DFT (r2SCAN) gives aluminum tetraoxycarbide (Cmc2₁) a conduction-band effective mass of 0.39 m_0. DFT (r2SCAN) predicts that Tl₂MgSe₄ (P4̄2m) has a conduction-band effective mass of 0.10 m_0. r2SCAN+D3(BJ) gives C₄H₈N₂O₄ (C2/m) (strained +2.4% in shear between [100] and [010]) (remark: doubtful) a conduction-band effective mass of 1.81 m_0. When unstrained GaN (zincblende, F-43m) is measured, the electron mass is 0.15 m_e. DFT (PBEsol) gives zinc-blende GaN (F-43m) (+1.6% uniaxial strain along [110]) a conduction-band effective mass of 0.15 m_0.